{"compound": "amorphous InGaZnO4 of low density (5.53 g/cm³)", "system": "In atom (neighbours O at 2.06, 2.07, 2.12, 2.22, 2.37 and 2.42 Å; nearest metal Zn at 2.96 Å; 4.57 Å from the defect) at an O vacancy (charge +1; the missing O was bonded to 3 In and 1 Ga; nearest metals In at 1.7 Å, Ga at 2.0 Å, In at 2.5 Å, In at 2.5 Å and Zn at 3.3 Å)", "method": "HSE06 on r²SCAN geometries", "remark": "not checked against measurements; a learned potential made the glass; this method's Ga and In couplings were 30 to 70% too small in two measured radicals; the isotropic part lacks core polarization; this form is never the stable one in HSE06", "isotropic ¹¹⁵In hyperfine coupling [MHz]": 62.1, "principal ¹¹⁵In hyperfine value (smallest in size) [MHz]": 60.6, "principal ¹¹⁵In hyperfine value (middle in size) [MHz]": 61.1, "principal ¹¹⁵In hyperfine value (largest in size) [MHz]": 64.7}
{"compound": "amorphous phase of In-Ga-Zn-O with 1:1:2 cation stoichiometry", "system": "In atom (neighbours O at 2.02, 2.08, 2.11, 2.14 and 2.57 Å; nearest metal Zn at 3.06 Å; 5.0 Å from the defect) at an O vacancy (charge +1; the missing O was bonded to 2 In and 1 Ga; nearest metals In at 2.1 Å, Ga at 2.5 Å, In at 2.6 Å, Zn at 3.1 Å and In at 4.0 Å)", "method": "LAK on r²SCAN geometries", "remark": "not checked against measurements; a learned potential made the glass; the isotropic part lacks core polarization; this form is never the stable one in HSE06", "isotropic ¹¹⁵In hyperfine coupling [MHz]": 41.9, "principal ¹¹⁵In hyperfine value (smallest in size) [MHz]": 40.8, "principal ¹¹⁵In hyperfine value (middle in size) [MHz]": 41.2, "principal ¹¹⁵In hyperfine value (largest in size) [MHz]": 43.7}